First-principles data

| crystal | space group | theory | remark | ΔE_mix vs. P6̄2m LaRhSn and P6̄2m LaRhSb [meV atom⁻¹] |
|---|---|---|---|---|
| La3Rh3Sn2Sb | Amm2 | DFT-r2SCAN | doubtful: it includes the strain energy of another functional's geometry | -20.26 |